| formula | space group | system | method | result |
|---|---|---|---|---|
| NbCoSi | P4/nmm | Ga-for-Si substitution, 1 in 8 | SOGGA | density of states within about 0.4 eV of the Fermi level 0.528 states/eV per atom |
| Heusler Co2MnGa | - | Sn-for-Mn substitution, 1 in 8 | r2SCAN+rVV10 | density of states within about 0.4 eV of the Fermi level 0.727 states/eV per atom; spin polarisation near the Fermi level 7.19 %; net spin moment of the cell 33 μB; largest spin moment on one atom 3.123 μB |
| FeZn2Al4Ga2 | Amm2 | - | DFT-r2SCAN | density of states within about 0.4 eV of the Fermi level 0.395 states/eV per atom |
| HfNi4Al3 | R-3m | Pb-for-Al substitution (8-fold site), 1 in 12 | DFT-r2SCAN | density of states within about 0.4 eV of the Fermi level 0.493 states/eV per atom |
| Nb2MoCu | P4/mmm | - | DFT-PBEsol | density of states within about 0.4 eV of the Fermi level 0.748 states/eV per atom |
| IrAg2Zn5 | C2/m | - | r2SCAN+SOC | density of states within about 0.4 eV of the Fermi level 0.276 states/eV per atom |
| La2Pd4NiSb3 | P-4m2 | neutral Ni-on-Sb antisite defect (5-fold site), 30-atom cell | HISS | density of states within about 0.4 eV of the Fermi level 0.450 states/eV per atom |
| V2Mo2Ge3Si5 | Amm2 | - | rev-vdW-DF2 | density of states within about 0.4 eV of the Fermi level 0.364 states/eV per atom |
| SrPd2Ga5 | Immm | - | DFT-HSE06 | density of states within about 0.4 eV of the Fermi level 0.262 states/eV per atom |
| NiSi | Pmmn | - | DFT (LDA) | density of states within about 0.4 eV of the Fermi level 0.285 states/eV per atom |
| Y4SeS2 | R-3m | P-for-S substitution, 1 in 8 | DFT-HSE06 | density of states within about 0.4 eV of the Fermi level 0.422 states/eV per atom |
| TaWS4 | P-6m2 | neutral S monovacancy (next to 3 W), 24-atom cell | LAK | density of states within about 0.4 eV of the Fermi level 0.373 states/eV per atom |
| Fe3Pt2Ni3 | Pmmm | neutral Fe-on-Ni antisite defect (next to 4 Fe, 4 Ni and 4 Pt), 32-atom cell | DFT-PBEsol | density of states within about 0.4 eV of the Fermi level 0.847 states/eV per atom; spin polarisation near the Fermi level -35.65 %; net spin moment of the cell 46.49 μB; largest spin moment on one atom 2.935 μB |
| Mo3Al2C | P4132 | - | r2SCAN+D3(BJ) | density of states within about 0.4 eV of the Fermi level 0.617 states/eV per atom |
| W6PdIr | Pm-3 | - | vdW-DF-C09 | density of states within about 0.4 eV of the Fermi level 0.966 states/eV per atom |
| TaPd6Te | P4/mmm | - | MS0 | density of states within about 0.4 eV of the Fermi level 0.521 states/eV per atom |
| Y2ScZn | P4mm | neutral Zn self-interstitial, 32-atom cell | DFT-HSE06 | density of states within about 0.4 eV of the Fermi level 0.823 states/eV per atom |
| HfTaNb6 | Amm2 | Mn-for-Ta substitution, 16.7% Mn | HISS | density of states within about 0.4 eV of the Fermi level 0.930 states/eV per atom |
| Pd3NiSb8 | R-3 | neutral Sb-on-Pd antisite, 24-atom cell | DFT-HSE06 | density of states within about 0.4 eV of the Fermi level 0.318 states/eV per atom |
| Ta3Pd | Pm-3n | Au-for-Pd substitution, 1 in 8 | r2SCAN+D3(BJ)-ATM | density of states within about 0.4 eV of the Fermi level 0.973 states/eV per atom |
| Y3AlO | Pm-3m | La-for-Y substitution, 1 in 24 | optB88-vdW | density of states within about 0.4 eV of the Fermi level 0.566 states/eV per atom |
| TaNb2MoW2 | C2/m | - | MS-B86bl | density of states within about 0.4 eV of the Fermi level 0.718 states/eV per atom |
| Al3Se4 | C2/m | - | r2SCAN+D3(BJ) | density of states within about 0.4 eV of the Fermi level 0.177 states/eV per atom |
| MoSn2 | I4/mcm | neutral interstitial H, 24-atom cell | LAK | density of states within about 0.4 eV of the Fermi level 0.372 states/eV per atom |
| Rh5Pt2 | I4/mmm | - | r2SCAN+SOC | density of states within about 0.4 eV of the Fermi level 1.377 states/eV per atom |
| Ti2Pd9Al | P4/mmm | Si-for-Al substitution, 1 in 4 | DFT-r2SCAN | density of states within about 0.4 eV of the Fermi level 0.346 states/eV per atom |
| YRh4Ga6 | P-6m2 | Cu-for-Rh substitution (9-fold site), 1 in 12 | DFT-r2SCAN | density of states within about 0.4 eV of the Fermi level 0.374 states/eV per atom |
| CaRh6Ge3Sb | P-6m2 | - | AM05 | density of states within about 0.4 eV of the Fermi level 0.411 states/eV per atom |
| FeSi-type PdAl | - | Co-for-Pd substitution, 1 in 16 | DFT-HSE06 | density of states within about 0.4 eV of the Fermi level 0.278 states/eV per atom |
| Zr3AlN | Cmcm | - | AM05 | density of states within about 0.4 eV of the Fermi level 0.621 states/eV per atom |
| La3Ir3Ga2 | P21/m | neutral Ir vacancy (8-fold site), 32-atom cell | DFT-PBEsol | density of states within about 0.4 eV of the Fermi level 0.697 states/eV per atom |
| BaAgZn2 | R-3m | - | DFT (LDA) | density of states within about 0.4 eV of the Fermi level 0.675 states/eV per atom |